Calculated properties

crystal, symmetry, case, theory, remark, result
Rh, Fm-3m, "Ni migration by the vacancy mechanism, on Rh's site, paired with a vacancy of Rh", RPBE on r2SCAN geometries, not checked against measurements, "3D migration barrier 1.51 eV; E_saddle,max (solute hops) − E_min (solute–vacancy pair) 1.10 eV; Eb(solute–vacancy), with Eb > 0 for attraction 0.05 eV"
nickel monoaluminide, "Pm-3m, cubic", "vacancy-assisted sodium migration, substitutional on the Ni site, paired with V_Ni", RPBE on r2SCAN geometries, not checked against measurements; an upper bound; activation energies built on it missed their lab check, "3D migration barrier 2.46 eV; E_saddle,max (solute hops) − E_min (solute–vacancy pair) 1.05 eV"